Computed values

r²SCAN ΔSCF run on InGaZnO4 in a low-density amorphous state at 5.53 g/cm³, Zn atom (with a share of the trapped electrons; neighbours O at 1.94, 2.04 and 2.42 Å; nearest metal Ga at 2.49 Å; 1.68 Å from the defect) at an O vacancy (charge 0; the missing O was bonded to 1 Ga and 2 Zn; nearest metals Zn at 1.7 Å, Ga at 1.9 Å, Zn at 2.5 Å, Zn at 3.3 Å and Ga at 3.8 Å) (remark: not checked against measurements; a learned potential made the glass; it may ionize in a larger cell) finished: Zn 2p chemical shift in binding energy, referenced to the average of all Zn sites in the defect-free film = -0.34 eV